Computed values

Crystal & Case & Functional & Remark & Electron affinity χ [eV] \\
\hline
Sn2SbPCl2 & two-dimensional structure, on the lattice of Sn2AsPCl2 & PBEsol+D3(BJ) & doubtful & 3.96 \\
ordered Sn3Mg0.5Zn0.5O4 & two-dimensional structure, +4% biaxial strain in its plane & DFT-PBEsol & doubtful & 2.42 \\
HfZrS4 & sheet, +3% uniaxial strain in its plane, at right angles to a shortest lattice vector, other dimensions held & PBE0@PBE & - & 4.42 \\
BiSbTe3 & two-dimensional structure & DFT-PBE & - & 4.47 \\
HfS3 & two-dimensional structure & hybrid DFT (HSE06) & - & 4.55 \\
W3MoS8 & sheet, -1% uniaxial strain in its plane, at right angles to a shortest lattice vector & DFT-PBE & - & 3.70 \\
MoTe2 & sheet & rSCAN & - & 4.00 \\
AsSbSTe2 & two-dimensional structure, +0.8% biaxial strain in its plane & DFT (LDA) & doubtful & 5.21 \\